Computed values

We ran HSE06 on KYHg2F8 in Pmmm and found that its calculated band gap is 4.1 eV.

When Rb4BaPu3O12 in Im-3m is calculated with HSE06, the calculated band gap is 1.9 eV.

We ran GW (G0W0 from r2SCAN) on stillwellite-type BaBAsO5 and found that its calculated band gap is 7.2 eV.

When Li2PbCdF8 in Cmmm is calculated with HSE06, the calculated band gap is 4.0 eV.